First-principles data

transition-state theory on optB88-vdW//r²SCAN+rVV10 predicts that the reaction O-H* + MoO2Cl2 → O-MoO2Cl* + HCl at a full inhibitor layer of pinacolborane (bound by HBpin + H* → BC6H12O2* + H2; 2.8 per nm²), less one molecule per cell, on amorphous SiO2 with 4.1×10¹⁴ OH/cm² (at a gas pressure of 10 Pa, in a 1.45 nm² simulation cell) (remark: not checked against measurements; one patch of a glass that a learned potential made; the slab has a lower form; with estimated vibrations) has a log10 of the site-normalised net rate (s⁻¹) at 250 °C, parallel reactions not considered of 0.0, a log10 of the site-normalised net rate (s⁻¹) at 400 °C, parallel reactions not considered of -0.2 and a log10 of the site-normalised net rate (s⁻¹) at 550 °C, parallel reactions not considered of -0.3.

transition-state theory on HSE06-D3(BJ)//r²SCAN+rVV10 gives the reaction Ru(tmm)(CO)3 → Ru(tmm)(CO)2* + CO (Ru(tmm)(CO)3 = tricarbonyl(trimethylenemethane)ruthenium) at a full inhibitor layer of aniline (bound by aniline + OH* → C6H6N* + H2O; 3.9 per nm²), less one molecule per cell, on amorphous Ta2O5 with 4.7×10¹⁴ OH/cm² (at a gas pressure of 10 Pa, in a 1.27 nm² simulation cell) (remark: not checked against measurements; one patch of a glass that a learned potential made; the slab has a lower form; with estimated vibrations) a log10 of the site-normalised net rate (s⁻¹) at 150 °C, parallel reactions not considered of -18.2, a log10 of the site-normalised net rate (s⁻¹) at 250 °C, parallel reactions not considered of -14.9 and a log10 of the site-normalised net rate (s⁻¹) at 350 °C, parallel reactions not considered of -12.6.

transition-state theory on rev-vdW-DF2//r²SCAN+rVV10 predicts that the reaction Mo(CO)6 → Mo(CO)5* + CO* at a full inhibitor layer of (dimethylamino)trimethylsilane (bound by SiMe3(NMe2) → SiC5H14N* + ½ H2; 2.0 per nm²), less one molecule per cell, on clean W(110) surface (at a gas pressure of 10 Pa, in a 1.48 nm² simulation cell) (remark: not checked against measurements; an upper limit; other bonds change too; with estimated vibrations) has a log10 of the site-normalised net rate (s⁻¹) at 150 °C, parallel reactions not considered of 4.2, a log10 of the site-normalised net rate (s⁻¹) at 250 °C, parallel reactions not considered of 4.2 and a log10 of the site-normalised net rate (s⁻¹) at 350 °C, parallel reactions not considered of 4.1.

transition-state theory on r²SCAN+rVV10 predicts that the reaction MoCl5 → MoCl4* + Cl* at a full inhibitor layer of acetic acid (bound by AcOH → C2H3O2* + H*; 3.2 per nm²) on bare C54-TiSi2(001) (1.57 nm² cell, gas at 10 Pa) (remark: not checked against measurements; an unconfirmed saddle; other bonds change too; the slab has a lower form; with estimated vibrations) has a log10 of the site-normalised net rate (s⁻¹) at 250 °C, parallel reactions not considered of 4.1, a log10 of the site-normalised net rate (s⁻¹) at 400 °C, parallel reactions not considered of 4.1 and a log10 of the site-normalised net rate (s⁻¹) at 550 °C, parallel reactions not considered of 4.0.

transition-state theory on r²SCAN+rVV10 gives the reaction [C4H9S]* + Mo(cht)(CO)3 → [C4H9S]Mo(cht)(CO)2* + CO (Mo(cht)(CO)3 = tricarbonyl(cycloheptatriene)molybdenum) at a full inhibitor layer of butanethiol (bound by BuSH → C4H9S* + ½ H2; 5.6 per nm²) on bare TiN(100) (1.78 nm² cell, gas at 10 Pa) (remark: not checked against measurements; from a constrained structure, not a true saddle; its electronic state is in doubt; the final products' energy is unknown; the reference layer relaxed to a lower form; with estimated vibrations) a log10 of the site-normalised net rate (s⁻¹) at 150 °C, parallel reactions not considered of -60.0, a log10 of the site-normalised net rate (s⁻¹) at 250 °C, parallel reactions not considered of -49.2 and a log10 of the site-normalised net rate (s⁻¹) at 350 °C, parallel reactions not considered of -41.8.

transition-state theory on rev-vdW-DF2//r²SCAN+rVV10 gives the reaction N-H* + Ru(dmpd)2 → N-Ru(dmpd)* + Hdmpd (Ru(dmpd)2 = bis(2,4-dimethylpentadienyl)ruthenium) on amorphous Si3N4 with 4.3 NH2 and 4.3 NH per nm² (1.16 nm² cell, gas at 10 Pa) (remark: this method missed its lab check on sticking probabilities; its edge-sharing tetrahedra may be unusually reactive; one patch of a glass that a learned potential made; the slab has a lower form) a log10 of the site-normalised net rate (s⁻¹) at 150 °C, parallel reactions not considered of -8.8, a log10 of the site-normalised net rate (s⁻¹) at 250 °C, parallel reactions not considered of -6.1, a log10 of the site-normalised net rate (s⁻¹) at 350 °C, parallel reactions not considered of -5.1 and a log10 of the site-normalised net rate (s⁻¹) at 450 °C, parallel reactions not considered of -4.6.

transition-state theory on r²SCAN+rVV10 gives the reaction [C4H4N]* + Hf(NMe2)4 → NMe2* + [C4H4N]Hf(NMe2)3 (Hf(NMe2)4 = tetrakis(dimethylamido)hafnium) at a full inhibitor layer of pyrrole (bound by pyrrole + OH* → C4H4N* + H2O; 3.3 per nm²) on amorphous HfO2 with 6.7×10¹⁴ OH/cm² (at a gas pressure of 10 Pa, in a 1.19 nm² simulation cell) (remark: not checked against measurements; from a constrained structure, not a true saddle; in the adsorbed product the ligand only bridges to the surface; one patch of a glass that a learned potential made; other bonds change too; the constraint may raise the top; with estimated vibrations) a log10 of the site-normalised net rate (s⁻¹) at 150 °C, parallel reactions not considered of -14.4, a log10 of the site-normalised net rate (s⁻¹) at 250 °C, parallel reactions not considered of -13.1 and a log10 of the site-normalised net rate (s⁻¹) at 350 °C, parallel reactions not considered of -12.2.

transition-state theory on rev-vdW-DF2//r²SCAN+rVV10 gives the reaction Hf(NO3)4 → HfN4O12* (with its ring open) at a full inhibitor layer of butanethiol (bound by BuSH → C4H9S* + ½ H2; 5.7 per nm²) on clean Ru(0001) surface (at a gas pressure of 10 Pa, in a 1.57 nm² simulation cell) (remark: not checked against measurements; a product has no bond to the surface, and might desorb; an unconfirmed saddle; the adsorbed precursor is ionized, so this holds only at about one per cell; the inhibitors move aside, over an unknown barrier; with estimated vibrations) a log10 of the site-normalised net rate (s⁻¹) at 150 °C, parallel reactions not considered of -29.1, a log10 of the site-normalised net rate (s⁻¹) at 250 °C, parallel reactions not considered of -24.0 and a log10 of the site-normalised net rate (s⁻¹) at 350 °C, parallel reactions not considered of -20.4.

transition-state theory on r²SCAN+rVV10 gives the reaction [C2H3O2]* + MoF6 → F* + [C2H3O2]MoF5* at a full inhibitor layer of acetic acid (bound by AcOH + OH* → C2H3O2* + H2O; 5.4 per nm²), less one molecule per cell, on amorphous Al2O3 with 7.2 OH per nm² (1.11 nm² cell, gas at 10 Pa) (remark: not checked against measurements; from a constrained structure, not a true saddle; one patch of a glass that a learned potential made; the product can fall back, so it assumes a further step that takes 1 s; the reference layer relaxed to a lower form; the slab has a lower form; with estimated vibrations) a log10 of the site-normalised net rate (s⁻¹) at 250 °C, parallel reactions not considered of -14.7, a log10 of the site-normalised net rate (s⁻¹) at 400 °C, parallel reactions not considered of -14.3 and a log10 of the site-normalised net rate (s⁻¹) at 550 °C, parallel reactions not considered of -14.0.

transition-state theory on rev-vdW-DF2//r²SCAN+rVV10 predicts that the reaction O-H* + HfCl4 → O-HfCl3* + HCl at a full inhibitor layer of bis(dimethylamino)dimethylsilane (bound by SiMe2(NMe2)2 + H* → SiC4H12N* + C2H7N; 2.3 per nm²), less one molecule per cell, on hydroxylated m-ZrO2(-111), bridging OH coverage 4.5 nm⁻² (at a gas pressure of 10 Pa, in a 1.33 nm² simulation cell) (remark: not checked against measurements; with estimated vibrations) has a log10 of the site-normalised net rate (s⁻¹) at 150 °C, parallel reactions not considered of 1.2, a log10 of the site-normalised net rate (s⁻¹) at 250 °C, parallel reactions not considered of 3.3 and a log10 of the site-normalised net rate (s⁻¹) at 350 °C, parallel reactions not considered of 4.0.

transition-state theory on optB88-vdW//r²SCAN+rVV10 gives the reaction C3H10NSi* + H2 → C3H11NSi + H* at a full inhibitor layer of hexamethyldisilazane (bound by SiMe3(NHSiMe3) → SiC3H10N* + SiC3H9*; 1.3 per nm²) on clean Mo(110) surface (at a gas pressure of 10 Pa, in a 1.54 nm² simulation cell) (remark: r2SCAN+rVV10 missed its lab check on layers' densities and losses; a barrierless path may exist; a higher saddle may lie on the way) a log10 of the site-normalised net rate (s⁻¹) at 150 °C, parallel reactions not considered of -11.3, a log10 of the site-normalised net rate (s⁻¹) at 250 °C, parallel reactions not considered of -5.6, a log10 of the site-normalised net rate (s⁻¹) at 350 °C, parallel reactions not considered of -2.0 and a log10 of the site-normalised net rate (s⁻¹) at 450 °C, parallel reactions not considered of -0.3.

transition-state theory on rev-vdW-DF2//r²SCAN+rVV10 gives the reaction MeSH → CH3S* + H* (by C-H scission; MeSH = methanethiol) on clean Cu(111) surface (at a gas pressure of 10 Pa, in a 0.88 nm² simulation cell) (remark: this method missed its lab check on sticking probabilities; assumes that the H is carried off; with estimated vibrations) a log10 of the site-normalised net rate (s⁻¹) at 150 °C, parallel reactions not considered of -7.8, a log10 of the site-normalised net rate (s⁻¹) at 250 °C, parallel reactions not considered of -6.0, a log10 of the site-normalised net rate (s⁻¹) at 350 °C, parallel reactions not considered of -4.8 and a log10 of the site-normalised net rate (s⁻¹) at 450 °C, parallel reactions not considered of -3.9.

transition-state theory on r²SCAN+rVV10 predicts that the reaction Si-H* + HfCp2Cl2 → Si-Cl* + HfH(C5H5)2Cl (HfCp2Cl2 = dichlorobis(cyclopentadienyl)hafnium) on H/Si(100)-(2×1) at one H per dimer atom (at a gas pressure of 10 Pa, in a 1.18 nm² simulation cell) (remark: this method missed its lab check on sticking probabilities) has a log10 of the site-normalised net rate (s⁻¹) at 150 °C, parallel reactions not considered of -11.8, a log10 of the site-normalised net rate (s⁻¹) at 250 °C, parallel reactions not considered of -9.8, a log10 of the site-normalised net rate (s⁻¹) at 350 °C, parallel reactions not considered of -8.5 and a log10 of the site-normalised net rate (s⁻¹) at 450 °C, parallel reactions not considered of -7.5.

transition-state theory on optB88-vdW//r²SCAN+rVV10 predicts that the reaction Ta(NMe2)5 → Ta(NMe2)4* + NMe2* (Ta(NMe2)5 = pentakis(dimethylamido)tantalum) on clean Co(0001) surface (at a gas pressure of 10 Pa, in a 0.84 nm² simulation cell) (remark: r2SCAN+rVV10 missed its lab check on sticking probabilities; crowded by its periodic images; the product can fall back, so it assumes a further step that takes 1 s; with estimated vibrations) has a log10 of the site-normalised net rate (s⁻¹) at 150 °C, parallel reactions not considered of -3.7, a log10 of the site-normalised net rate (s⁻¹) at 250 °C, parallel reactions not considered of -4.0, a log10 of the site-normalised net rate (s⁻¹) at 350 °C, parallel reactions not considered of -5.9 and a log10 of the site-normalised net rate (s⁻¹) at 450 °C, parallel reactions not considered of -7.3.

transition-state theory on rev-vdW-DF2//r²SCAN+rVV10 predicts that the reaction Ru(C6H6)(chd) → Ru(C6H6)* + chd (Ru(C6H6)(chd) = (benzene)(1,3-cyclohexadiene)ruthenium) on amorphous TiO2 with 4.1×10¹⁴ OH/cm² (at a gas pressure of 10 Pa, in a 1.46 nm² simulation cell) (remark: this method missed its lab check on sticking probabilities; a higher saddle may lie on the way; a lower path may exist; an upper limit; its electronic state is in doubt; one patch of a glass that a learned potential made; other bonds change too; with estimated vibrations) has a log10 of the site-normalised net rate (s⁻¹) at 150 °C, parallel reactions not considered of -17.5, a log10 of the site-normalised net rate (s⁻¹) at 250 °C, parallel reactions not considered of -13.7, a log10 of the site-normalised net rate (s⁻¹) at 350 °C, parallel reactions not considered of -11.2 and a log10 of the site-normalised net rate (s⁻¹) at 450 °C, parallel reactions not considered of -9.3.

transition-state theory on rev-vdW-DF2//r²SCAN+rVV10 gives the reaction O-H* + MoCp2H2 → O-MoH(C5H5)2* + H2 (MoCp2H2 = bis(cyclopentadienyl)dihydridomolybdenum) on Cu2O(100) with 5.6 bridging OH per nm² (a model of copper's native oxide) (1.43 nm² cell, gas at 10 Pa) (remark: this method missed its lab check on sticking probabilities; a higher saddle may lie on the way; an unconfirmed saddle; with estimated vibrations) a log10 of the site-normalised net rate (s⁻¹) at 150 °C, parallel reactions not considered of -16.8, a log10 of the site-normalised net rate (s⁻¹) at 250 °C, parallel reactions not considered of -13.8, a log10 of the site-normalised net rate (s⁻¹) at 350 °C, parallel reactions not considered of -11.7 and a log10 of the site-normalised net rate (s⁻¹) at 450 °C, parallel reactions not considered of -10.2.